DFT results

Mn2WAl (Fm-3m) was studied in r²SCAN, where its C11 equals 199 GPa, its C12 equals 125 GPa and its C44 equals 133 GPa. Within r²SCAN, pentamagnesium digallide (Ibam) is found to have a C11 of 94.5 GPa, a C12 of 28.8 GPa, a C13 of 34.5 GPa, a C22 of 87.7 GPa, a C23 of 30.5 GPa and a C33 of 79.5 GPa. Mn2CrAl (P4/mmm) was studied in r²SCAN (remark: elastically unstable), where its C11 equals 83.2 GPa, its C12 equals 90.0 GPa, its C13 equals 49.2 GPa, its C33 equals 108 GPa, its C44 equals 99.9 GPa and its C66 equals 98.6 GPa. Within r²SCAN, GeMoZr (Pnma) is found to have a C44 of 109 GPa, a C55 of 93.6 GPa and a C66 of 134 GPa. Within r²SCAN, monoclinic potassium lutetium double tungstate is found to have a C11 of 136 GPa, a C12 of 59.5 GPa, a C13 of 79.6 GPa, a C22 of 185 GPa, a C23 of 92.3 GPa and a C33 of 188 GPa. Within r²SCAN, Bi2Ca2O5 (P-1) is found to have a C24 of 12.4 GPa, a C25 of 3.4 GPa, a C26 of 11.4 GPa, a C34 of 8.5 GPa, a C35 of 3.5 GPa and a C36 of 0.2 GPa. Within r²SCAN, Ni6SnY12 (Im-3) is found to have a C11 of 102 GPa, a C12 of 39.6 GPa and a C44 of 26.7 GPa. Within r²SCAN+U, MnO12P3TiZn (Cc) is found to have a C46 of -6.3 GPa.